With r²SCAN+D3(BJ)-ATM, we obtain for triclinic ordered Hf<sub>0.5</sub>Zr<sub>0.25</sub>Ti<sub>0.25</sub>S<sub>2</sub> in #1 a computed maximum bandgap in the neighbourhood of the Fermi energy of 0.739 eV and a computed HOMO-LUMO gap of 0.739 eV. Calculations on the (010) surface of Ag2Al in Cm (4.4 Å film) with HSE06 yield a WF of 4.4 eV.